Computed values

InAl2P3 [Cc] was studied in PET-OMAD-S (machine-learned potential), where its elastic Debye temperature equals 395.6 K. Within HSE06, trigonal Ti2TaSiC4(11-20) surface [P3m1, trigonal] (thickness t = 4.9 Å) (remark: doubtful: it includes the strain energy of another functional's geometry) is found to have a surface energy of 2.05 J/m2. Substitutional Nb on the Ta site in tetragonal TaTi2Sb [P42/mmc, tetragonal] (substituted fraction x = 1/8) was studied in PBEsol, where its density of states within about 0.4 eV of the Fermi level equals 1.277 states/eV per atom. Substitutional Ga on the B site in a sheet of AgBSe2 (substituted fraction x = 1/8) was studied in MACE-MPA-0 (machine-learned potential), where its substitution energy equals -0.86 eV. Within MACE-MPA-0 (machine-learned potential), monoclinic Ti4CO5 [C2/m, monoclinic] is found to have a formation energy of -2.68 eV/atom. Within r2SCAN+SOC, rhombohedral BeCs4P2(11-20) surface [R-3m, rhombohedral] (thickness t = 9.0 Å) is found to have an electron affinity of 1.52 eV. Within r²SCAN, a film, in (10-10) orientation, of Sn2GaLa6 (thickness ≈ 7 Å, indices referred to the ordered cell, Ce substituted for the outermost La) (remark: doubtful) is found to have a work function of 2.75 eV. Within PBEsol+SOC, orthorhombic HfUCsTe5 [Pmma, orthorhombic] is found to have a density of states within about 0.4 eV of the Fermi level of 0.817 states/eV per atom, a largest spin moment on one atom of 1.478 μB and a largest orbital moment on one atom, in size of 2.165 μB. Within r²SCAN, Sr substituting for K in K2TiO3 [Cmcm] (1 in 12) is found to have a net spin moment of the cell of 1 μB and a largest spin moment on one atom of 0.302 μB. tetragonal SnCuBa(100) surface [P4/nmm, tetragonal] (thickness t = 11.7 Å) was studied in BEEF-vdW, where its work function equals 3.13 eV. monoclinic Co3Ir6ScZr2 [C2/m, monoclinic] was studied in LDA, where its density of states within about 0.4 eV of the Fermi level equals 1.223 states/eV per atom, its spin polarisation near the Fermi level equals -15.95 % and its largest spin moment on one atom equals 0.480 μB. Within SevenNet-0+D3(BJ) (machine-learned potential), monoclinic Ga2In2S3Se [Cm, monoclinic] is found to have a bulk modulus of 32 GPa. The (110) surface of ScHfIrCu [F-43m] (6.8 Å film) was studied in r²SCAN, where its density of states within about 0.2 eV of the Fermi level equals 0.591 states/eV per atom. CsK3Te2Cl8I4 [P-4m2] was studied in PBEsol, where its onset of strong absorption (10 per μm) equals 2.135 eV, its reflectance at 589 nm equals 29.39 %, its refractive index at 589 nm equals 3.328, its extinction coefficient at 589 nm equals 0.349, its refractive index at 193 nm equals 1.913 and its extinction coefficient at 193 nm equals 0.380. Within PBEsol, tetragonal Au4Pd2Ba(100) surface [I4/mmm, tetragonal] (thickness t = 10.5 Å) is found to have a density of states within about 0.2 eV of the Fermi level of 0.401 states/eV per atom. Within DD-r2SCANH, chalcopyrite ZnSnP2 [I-42d] is found to have a calculated widest gap near the Fermi level of 1.650 eV and a calculated gap between filled and empty levels of 1.650 eV. In the lab, it shows a band gap of 1.66 eV. Within PBEsol, tetragonal Ti4La2SrBaO12 [I4/mmm, tetragonal] is found to have a density of states within about 0.4 eV of the Fermi level of 0.264 states/eV per atom and an energy of mixing from BaLaTi2O6 and SrLaTi2O6 in the P4/mmm structure of 1.417 meV/atom. Within PBEsol, tetragonal TaNO(100) surface [I41md, tetragonal] (thickness t = 7.8 Å) is found to have a calculated band gap of 1.84 eV. As measured, bulk TaNO (phase not stated) has a band gap of 2.4 eV (approximate). Within r²SCAN, substitutional F on the B site in AlB2-type ScB2 (substituted fraction x = 1/16) is found to have a density of states within about 0.4 eV of the Fermi level of 0.266 states/eV per atom. Within HSE06, a neutral P monovacancy (site 6 of 6) in monoclinic Ga4In3P6As [Cm, monoclinic] (calculated in a cell of 28 atoms) is found to have a calculated widest gap near the Fermi level of 0.804 eV and a calculated gap between filled and empty levels of 0.000 eV. Within r²SCAN, triclinic BaSiTe3 [P-1, triclinic] is found to have an electron effective mass of 0.70 m_e. trigonal CdAgNaSe2(11-20) surface [P3m1, trigonal] (thickness t = 6.5 Å) was studied in vdW-DF-cx (remark: doubtful: it includes the strain energy of another functional's geometry), where its surface energy equals 0.52 J/m2. Within HSE06, a (001) film of Ti4CSb2 (about 14 Å thick (on the ordered crystal's own axes), with Hf for the outermost Ti) is found to have a calculated band gap of 0.00 eV. A neutral Ga vacancy (site 4 of 4) in In2Ga4P5Sb [Cm] (36-atom cell, from the pure elements) was studied in r²SCAN (remark: doubtful: it includes the strain energy of another functional's geometry), where its formation energy equals 4.28 eV.